Calculated properties

1. Be3ZnO4 (I-42m, No. 121), neutral Zn monovacancy, +0.5% biaxial strain in the (001) plane, 40-atom supercell: GGA-PBEsol mean outward shift of the defect site's first shell of neighbours 0.033 Å, largest shift of a host atom 0.055 Å
2. ScAlN2 (P4/mmm, No. 123), (110) surface, film 10.7 angstroms in thickness: GGA-PBEsol electron affinity 2.45 eV
3. GaAl (C2/m, No. 12): GGA-PBEsol shortest distance between two atoms 2.832 Å
4. Al2NP (P3m1, No. 156), (11-20) surface, film 6.9 angstroms in thickness: GGA-PBEsol electron affinity 3.82 eV
5. Mg4SSeTe2 (Pm), Br substituting for Se, 1 in 4: GGA-PBE substitution energy 1.27 eV
6. β-MoGe2, (101) surface, film 15.5 angstroms in thickness: GGA-PBE work function 4.78 eV
7. HfZrN2 (P4/mmm, No. 123): GGA-PBEsol density of states within about 0.2 eV of the Fermi level 0.309 states/eV per atom, mean Fermi velocity 10.25 10⁵ m/s
8. 2H-SiC (P63mc), neutral C-on-Si antisite, 48-atom cell, C-rich: r²SCAN formation energy 3.13 eV